{"compound": "NbIr3", "space_group": "Pm-3m", "system": "+1% uniaxial strain along [110]", "method": "r2SCAN", "minimum optical phonon frequency ω_min at the Γ point (imaginary modes negative) [cm⁻¹]": 130.1}